{"formula": "Cu(dmap)2 adsorbed on Cu(111)", "case": "dmap: 1-dimethylamino-2-propoxide", "xc": "rev-vdW-DF2", "shortest bond from adsorbate Cu to surface Cu [angstrom]": 2.59, "shortest adsorbate-to-substrate O–Cu bond distance [angstrom]": 2.04, "largest C-C bond length inside the adsorbate [angstrom]": 1.53, "d_Cu–O of the adsorbed species [angstrom]": 1.90, "d_C–O of the adsorbed species [angstrom]": 1.43, "d_max(C-N) within the adsorbate [angstrom]": 1.47}
{"formula": "Cu(C₂H₅) adsorbed on Al-terminated theta-CuAl₂(001)", "xc": "rev-vdW-DF2", "shortest bond from adsorbate Cu to surface Cu [angstrom]": 2.42, "shortest adsorbate-to-substrate Cu–Al bond distance [angstrom]": 2.54, "d_Cu–C of the adsorbed species [angstrom]": 1.96, "d_max(C-H) within the adsorbate [angstrom]": 1.11, "d_C–C of the adsorbed species [angstrom]": 1.53}